DFT results

Crystal & Case & Method & Remark & Result \\
\hline
Pbcn HfO$_2$ (111) slab in vacuum (2 cation layers) & 4.9 x 5.7 x 5.2 Å reference cell for hkl, uncovered surfaces & r²SCAN+rVV10 & not checked against measurements & ECN of cation layer 1 from each surface, averaged over the two sides 4.8 \\
substrate-free ZrO$_2$ film 6 cation layers thick, cut parallel to the (100) plane of the antipolar Pbca crystal & indexed with a = 10.1 Å, b = 5.3 Å, c = 5.1 Å, coverage of 2 HCl per 27 Å² on each surface & r²SCAN+rVV10 & not checked against measurements & ECN of cation layer 1 from each surface, averaged over the two sides 6.7; ECN of cation layer 2 from each surface, averaged over the two sides 6.8; ECN of cation layer 3 from each surface, averaged over the two sides 6.8 \\
Pbcn Hf$_{0.5}$Zr$_{0.5}$O$_2$ (010) slab in vacuum (8 cation layers) & pristine surface, alternating planes of hafnium and zirconium, indexed using lattice parameters 4.9, 5.7 and 5.2 Å & r²SCAN+rVV10 & not checked against measurements & CN_eff (cation layer 1 from the higher-E$_{vac}$ side) 4.7; CN_eff (cation layer 2 from the higher-E$_{vac}$ side) 5.7; CN_eff (cation layer 3 from the higher-E$_{vac}$ side) 5.8; CN_eff (cation layer 4 from the higher-E$_{vac}$ side) 5.8; CN_eff (cation layer 5 from the higher-E$_{vac}$ side) 5.8; CN_eff (cation layer 6 from the higher-E$_{vac}$ side) 5.8 \\